Crystal & System & Functional & Remark & Result \\
\hline
gas-phase reaction In(mmp) → In + mmp & mmp: 1-methoxy-2-methyl-2-propoxo & a collision-limit estimate on ωB97M(2)//PBE0-D3(BJ) & not checked against measurements; spin-orbit coupling is treated only roughly & common logarithm of an upper bound on the high-pressure-limit rate constant in s⁻¹ at 200 °C -24.7; common logarithm of an upper bound on the high-pressure-limit rate constant in s⁻¹ at 300 °C -17.5; common logarithm of an upper bound on the high-pressure-limit rate constant in s⁻¹ at 400 °C -12.4 \\
single gas-phase pair of neutral Si and In atoms & head-on approach along the lowest potential curve found, at the stated c.m. energy & scalar-relativistic Hartree-Fock & not checked against measurements & distance of closest approach r0 at E = 1 eV 2.026 Å; distance of closest approach r0 at E = 3 eV 1.892 Å; distance of closest approach r0 at E = 10 eV 1.622 Å; distance of closest approach r0 at E = 30 eV 1.325 Å; distance of closest approach r0 at E = 100 eV 1.025 Å; distance of closest approach r0 at E = 300 eV 0.792 Å \\